magnesium aluminate spinel, Ni_{Al} defect by HSE06 hybrid DFT (remark: a further charge may be stable; this method missed its lab check) => highest stable charge state 1 e
c-indium oxide, B_{O} defect, q = +5, B relaxed into a vacancy–B_i-like complex, phonon–electron scattering omitted, n_def = 1 × 10^20 cm^-3 by r2SCAN + T-matrix and Boltzmann transport (remark: this method missed its lab check on dopants that give free carriers; the defect's scattering is probably a little low) => phonon thermal conductivity k_ph at room temperature for a Casimir length of 20 nm 2.83 W/m-K, phonon thermal conductivity k_ph at room temperature for a Casimir length of 100 nm 4.12 W/m-K, phonon thermal conductivity k_ph at room temperature for a Casimir length of 1000 nm 6.56 W/m-K